{"formula": "W2NiP4", "sg": "R-3m, #166", "xc": "r²SCAN", "computed bandgap [eV]": 0.0}
{"formula": "MgNi8Pt19Ag8", "sg": "P-3m1", "xc": "r²SCAN", "density [g cm⁻³]": 15.74, "formation energy ΔE_cp relative to the most competing phases [meV/atom]": 26, "cohesive energy per atom [eV atom⁻¹]": 4.86, "DOS at E_F [per eV per atom]": 0.60}
{"formula": "Cs3Ga3C16", "sg": "P6/mmm, #191", "xc": "r2SCAN+rVV10", "bulk modulus [GPa]": 80}
{"formula": "Sr2Bi2W3SiO16", "sg": "P-4, #81", "xc": "r2SCAN+rVV10", "shear modulus G [GPa]": 37, "Young's modulus E [GPa]": 97}
{"formula": "Fe13O20", "sg": "P21/c", "case": "element: O, face: (0 1 1)", "xc": "r2SCAN+U", "surface oxygen vacancy formation energy [eV]": 0.32}
{"formula": "CaNb3C3", "sg": "I4132, #214", "xc": "r²SCAN", "shear modulus G [GPa]": 122, "Young's modulus E [GPa]": 299}
{"formula": "Li2Mg7Zn3O11", "sg": "P4/mmm, #123", "xc": "r²SCAN", "density [g cm⁻³]": 4.16, "cohesive energy per atom [eV atom⁻¹]": 4.63}
{"formula": "ZnBe2Se3", "sg": "Cc, #9", "xc": "r²SCAN", "mean atomic volume [A^3/atom]": 19}
{"formula": "Na2GeSe3", "sg": "Cmc21", "xc": "r2SCAN+rVV10", "E_f [eV atom⁻¹]": -0.8}
{"formula": "ordered Li2MgHf0.5Zr1.5N4", "sg": "R-3m, #166", "xc": "HSE06", "computed SOC-corrected band gap [eV]": 2.38}
{"formula": "Nb4Al4Si4C11", "sg": "R-3m, #166", "xc": "r²SCAN", "density [g cm⁻³]": 4.76, "formation energy ΔE_cp relative to the most competing phases [meV/atom]": 58, "cohesive energy per atom [eV atom⁻¹]": 6.53, "DOS at E_F [per eV per atom]": 0.13}
{"formula": "double perovskite La2MgTiO6", "xc": "r2SCAN+U", "E_f [eV atom⁻¹]": -3.6}
{"formula": "RhTaO4", "sg": "I41md, #109", "xc": "r²SCAN", "E_ST (electron) [eV]": 0.17, "energy of the self-trapped electron level below the conduction band edge [eV]": 0.78}
{"formula": "Ta3Rh2PtAl2Sb", "sg": "I-4m2, #119", "xc": "r2SCANh", "computed minimum direct band gap [eV]": 1.06, "computed SOC-corrected band gap [eV]": 1.03, "density [g cm⁻³]": 11.24, "formation energy ΔE_cp relative to the most competing phases [meV/atom]": 94}
{"formula": "NaLiCaZrF8", "sg": "I-4, #82", "xc": "HSE06", "E_f [eV atom⁻¹]": -3.7}
{"formula": "Rb2NaYH6", "sg": "Fm-3m, #225", "xc": "r²SCAN", "bulk modulus [GPa]": 20}
{"formula": "Mn3Co2Te", "sg": "Cmcm, #63", "xc": "r²SCAN", "maximum local moment m_max [Bohr magnetons]": 3.87, "saturation magnetic polarisation J_s [T]": 0.00, "modulus of the electron spin polarization P(E_F) [%]": 0.00, "energy of the lowest non-ferromagnetic order relative to the ferromagnetic state [meV per magnetic atom]": -95}
{"formula": "Zn2Ge3As2Te", "sg": "P-4m2, #115", "xc": "r2SCAN+rVV10", "magnetic moment [μB per atom]": 0.0}
{"formula": "BiGe16Te15", "sg": "R-3m, #166", "xc": "r2SCAN+rVV10", "density [g cm⁻³]": 5.92, "formation energy ΔE_cp relative to the most competing phases [meV/atom]": 28, "cohesive energy per atom [eV atom⁻¹]": 3.32, "DOS at E_F [per eV per atom]": 0.10}
{"formula": "GaVSiO5", "sg": "Pnma", "xc": "r²SCAN", "maximum local moment m_max [Bohr magnetons]": 1.50, "saturation magnetic polarisation J_s [T]": 0.00, "energy of the lowest non-ferromagnetic order relative to the ferromagnetic state [meV per magnetic atom]": -34}
{"formula": "KInH4", "sg": "Pnma", "xc": "r²SCAN", "density [g cm⁻³]": 2.59, "formation energy ΔE_cp relative to the most competing phases [meV/atom]": 32, "cohesive energy per atom [eV atom⁻¹]": 2.22}
{"formula": "Li2ScMg15Ge9", "sg": "F222, #22", "xc": "r²SCAN", "mean atomic volume [A^3/atom]": 21}
{"formula": "YIrAl", "sg": "Pnma", "case": "(112) surface", "xc": "r²SCAN", "surface formation energy [J m⁻²]": 1.5}
{"formula": "LiZn2BO4", "sg": "I-42m, #121", "xc": "r²SCAN", "bulk modulus [GPa]": 152}
{"formula": "Hf8O15F2", "sg": "C2/c, #15", "xc": "r²SCAN", "bulk modulus [GPa]": 184}
{"formula": "MgTiO3", "sg": "P21/c, #14", "case": "neutral oxygen monovacancy, O-rich limit", "xc": "r²SCAN", "formation enthalpy [eV]": 6.0}
{"formula": "K2AuAs", "sg": "Cmcm, #63", "xc": "r²SCAN", "density [g cm⁻³]": 4.93, "formation energy ΔE_cp relative to the most competing phases [meV/atom]": -56, "cohesive energy per atom [eV atom⁻¹]": 2.63}
{"formula": "YCu2O4", "sg": "C2/c", "xc": "r2SCAN+U, with faces that a learned potential relaxed and DFT didn't", "nanoparticle formation energy ΔE_f at a size of 5 nm, using slab models relaxed only with a machine-learned interatomic potential [eV atom⁻¹]": -1.791}
{"formula": "ZnIBr", "sg": "Pmmn, #59", "xc": "HSE06", "computed bandgap [eV]": 3.1}
{"formula": "La3IrC4", "sg": "C2/m, #12", "xc": "r2SCAN+rVV10", "E_f [eV atom⁻¹]": -0.4}
{"formula": "Na2Mn13Ge3", "sg": "I4/mmm", "xc": "r²SCAN", "remark": "the magnetic order is undecided", "magnetic moment [μB per atom]": 0.7}
{"formula": "ZnAl12", "sg": "P63/m, #176", "xc": "r²SCAN", "magnetic moment [μB per atom]": 0.0}